Computed values

When Cu3GeO4 (Pmn21) is calculated with PBEsol+DMFT, the highest long-lived on-site d-electron moment in the paramagnetic (PM) phase is 0.003 μB, the maximum equal-time d-shell moment is 0.218 μB and the quasiparticle mass enhancement 1/Z is 1.000.